| Formula | System | Theory | Remark | Energy of substitution [eV] |
|---|---|---|---|---|
| B2 InPd | platinum-for-indium substitution, on 1 of 16 sublattice sites | r²SCAN | doubtful | 0.5 |